Computed values

At the LDA level, a neutral carbon interstitial defect in Au6InSn3 (#36) (cell size N_atoms = 40) shows a near-Fermi-level density of states (DOS, window half-width ≈ 0.4 eV) of 0.356 states/eV per atom.
According to LDA, a substitutional gallium impurity at the indium site (11-fold site) in Ni4Ag3In3 (#164) (substitution level 1/9) has a near-Fermi-level density of states (DOS, window half-width ≈ 0.4 eV) of 0.582 states/eV per atom.
According to r2SCAN, the neutral cobalt self-interstitial in Y2Co2Ga (#127) (cell size N_atoms = 30) has a near-Fermi-level density of states (DOS, window half-width ≈ 0.4 eV) of 0.731 states/eV per atom, a spin polarization around the Fermi energy of -29.44 %, a total spin magnetic moment of the cell of 12.77 μB and a max. atomic spin moment ms of 1.614 μB.
According to HSE06, a neutral V-on-Ir antisite (site 2 of 2) in VMoIr6 (P-6m2) (24-atom cell) has a near-Fermi-level density of states (DOS, window half-width ≈ 0.4 eV) of 0.450 states/eV per atom.
According to PBEsol, a substitutional tantalum impurity at the zirconium site (6-fold site) in Zr4C3P (#194) (substitution level 1/24) has a near-Fermi-level density of states (DOS, window half-width ≈ 0.4 eV) of 0.239 states/eV per atom.
At the r2SCAN level, Y4As3Sb (Cmmm) shows a near-Fermi-level density of states (DOS, window half-width ≈ 0.4 eV) of 0.101 states/eV per atom.
At the HSE12s level, Pb substituting for Sn in Sr2Rh3Sn (R-3m) (1 in 4) shows a near-Fermi-level density of states (DOS, window half-width ≈ 0.4 eV) of 0.401 states/eV per atom.
At the HSE06 level, Co2Pt (#139) (remark: doubtful: the cells may be in different spin or electronic states, so their differences needn't come from the stated change) shows a near-Fermi-level density of states (DOS, window half-width ≈ 0.4 eV) of 0.395 states/eV per atom, a spin polarization around the Fermi energy of -37.91 % and a max. atomic spin moment ms of 2.135 μB.
At the HSE06 level, a neutral indium antisite on the tin site in Cu4In3Sn (#25) (cell size N_atoms = 32) shows a near-Fermi-level density of states (DOS, window half-width ≈ 0.4 eV) of 0.265 states/eV per atom.
At the PBEsol level, a neutral nitrogen interstitial defect in VWRh6 (#187) (cell size N_atoms = 24) shows a near-Fermi-level density of states (DOS, window half-width ≈ 0.4 eV) of 0.743 states/eV per atom.
At the r2SCAN level, the neutral cobalt self-interstitial in Zr3CoPtNiAl3 (#143) (cell size N_atoms = 27) (remark: doubtful: the average over energy may be far from the value at the Fermi level itself, and can even change the other way) shows a near-Fermi-level density of states (DOS, window half-width ≈ 0.4 eV) of 0.508 states/eV per atom.
According to rVV10, a substitutional chlorine impurity at the selenium site (site 4 of 4) in TaW3S4Se4 (#8) (substitution level 1/8) has a near-Fermi-level density of states (DOS, window half-width ≈ 0.4 eV) of 0.198 states/eV per atom.